Simulation summary

## Rh2CuIn3 (Cmmm)
r²SCAN-L results
electronic density of states near the Fermi level (within about 0.2 eV): 0.448 states/eV per atom

## hcp Ir (P63/mmc)
vdW-DF-C09 results
electronic density of states near the Fermi level (within about 0.2 eV): 1.181 states/eV per atom

## Lu3SnC (Pm-3m), using the Sc3SnC cell parameters
r2SCAN results
electronic density of states near the Fermi level (within about 0.2 eV): 0.328 states/eV per atom
polarization-averaged intraband plasma energy: 3.693 eV
directionally averaged resistivity–mean free path product: 19.39 10⁻¹⁶ Ω m²

## Ga2AlAsP4 (Amm2)
MS1 results
electronic density of states near the Fermi level (within about 0.2 eV): 0.200 states/eV per atom

## ScTi2Ga4 (I4/mmm)
r2SCAN results
remark: doubtful: the average over energy may be far from the value at the Fermi level itself, and can even change the other way
electronic density of states near the Fermi level (within about 0.2 eV): 0.692 states/eV per atom

## rhombohedral elemental antimony (R-3m), +3% biaxial strain in (10-10), no Poisson relaxation
r2SCAN results
electronic density of states near the Fermi level (within about 0.2 eV): 0.066 states/eV per atom
E_strain: 13.07 meV/atom
mean in-plane normal stress in the tension-positive convention: 2.038 GPa

## CaSc2Pd3 (P4/mmm), on the lattice of CaSc2Ni3
LDA results
electronic density of states near the Fermi level (within about 0.2 eV): 0.534 states/eV per atom

## Mo2Sn3Pb (Fmm2)
HSEsol results
electronic density of states near the Fermi level (within about 0.2 eV): 0.277 states/eV per atom

## TaTiPd2Cu2Al2 (P-4m2)
HSE06 results
electronic density of states near the Fermi level (within about 0.2 eV): 0.204 states/eV per atom

## SrZnIn2Sn (I4mm)
PBEsol results
electronic density of states near the Fermi level (within about 0.2 eV): 0.273 states/eV per atom
polarization-averaged intraband plasma energy: 3.782 eV
Drude ħω_p (ab-plane component): 4.219 eV
Drude ħω_p (c-axis component): 2.705 eV

## NiW3B4 (Cm), +1.8% shear deformation between [100] and [010]
AM05 results
electronic density of states near the Fermi level (within about 0.2 eV): 0.374 states/eV per atom

## HfNiP (P-6m2)
r2SCAN results
electronic density of states near the Fermi level (within about 0.2 eV): 0.520 states/eV per atom
mean magnitude of the group velocity on the Fermi surface: 4.398 10⁵ m/s
polarization-averaged intraband plasma energy: 4.662 eV
Drude ħω_p (ab-plane component): 4.568 eV
Drude ħω_p (c-axis component): 4.845 eV
directionally averaged resistivity–mean free path product: 11.22 10⁻¹⁶ Ω m²